Simulation summary

With HSE06, we obtain for an O vacancy near the o-HfO2(100)/a-SiO2 interface (interface 1, depth 0.6 Å into a-SiO2, CN(Hf) = 1, CN(Si) = 1) (remark: one site in one model; a metastable level; this method missed its lab check; includes rebonding) a vertical +1 → +2 transition level above the valence band maximum of orthorhombic HfO2 of 0.75 eV, a Franck-Condon shift in the final state of the +1 → +2 charge transition of 3.38 eV and a ΔQ between the relaxed geometries of charge states +2 and +1 of 13.9 amu^½ Å.